Computed values

With optB88-vdW, we obtain for HfSnS4 (P-3m1) a volume of 23 Å³ per atom.
With SevenNet-l3i5 (machine-learned potential), we obtain for Bi4O3S3 (P2/m) a volume of 21 Å³ per atom.
Calculations on SnGe2SiO8 (P-1) (biaxially strained by +2% in the (001) plane) with CHGNet 0.3.0 (machine-learned potential) yield a volume of 10 Å³ per atom.
With rVV10, we obtain for MgSiSe3 (Cm) (under 1.5 GPa pressure) a volume of 24 Å³ per atom.